* Ir4Ni2Pd3 (Immm): r²SCAN+rVV10 V/N 13.5 Å³ per atom
* AgMg2GeTe4 (No. 121), neutral vacancy on the Ag sublattice, 32-atom cell, chemical potentials of the pure elements: OFR2 (remark: doubtful: it includes the strain energy of another functional's geometry) formation energy E_f 0.15 eV
* GaAl3B2P6 (C2), Ge substituting for P (next to 2 Al and 2 B), 1 in 18: EV93 total spin moment per cell 0.979 μ_B, largest local spin magnetic moment μ_spin 0.218 μ_B
* Sn3ScMg2 (No. 65): r²SCAN lattice constant a 4.511 Å, b 14.45 Å, lattice parameter c 4.220 Å, mass density 5.429 g/cc, average distance from each atom to its closest neighbor 3.089 Å, min. internuclear distance 3.089 Å
* V3Nb3C4 (No. 38): r²SCAN heat of formation -0.23 eV/atom
* LaVNiP2 (I-4m2): HSE06 theoretical band gap E_g 0.00 eV
* AgMgBa (No. 139): PET-OMAD-S (machine-learned potential) V/N 30.0 Å³ per atom
* Hg2CdTe3 (No. 22), (110) surface plane, film thickness 7.5 Å: LDA (remark: doubtful: it includes the strain energy of another functional's geometry) surface energy σ 0.31 J/m2
* Al6ZnAg3 (No. 164), neutral Ag-on-Zn antisite, 40-atom cell, chemical potentials of the pure elements: PBEsol formation energy E_f -0.24 eV
* SrBa2B2O6 (No. 12), neutral Li in an interstitial position, 33-atom cell, chemical potentials of the pure elements: PBEsol (remark: doubtful: the cell isn't fully relaxed) formation energy E_f 1.33 eV
* BaMgGa3, (100) film, about 14 Å thick, with In for the outermost Ga: r²SCAN work function 3.65 eV
* Sn4AuPt2 (No. 166), (10-11) surface plane, film thickness 11.3 Å: r²SCAN (remark: doubtful) work function 4.43 eV
* Mg12S10TeSe (C2): LDA (remark: doubtful) m_h* (harmonic average over directions) 0.770 m_e
* HgCs2Te2 (No. 72): r²SCAN V/N 47.0 Å³ per atom
* yttrium fluoroselenide (No. 194), (11-20) surface plane, film thickness 3.9 Å: HISS conduction band minimum below the vacuum level 4.62 eV
* AlGa2AsSb2 (No. 6), In replacing Ga (site 1 of 4), 1 out of 8: PBEsol substitutional energy 0.39 eV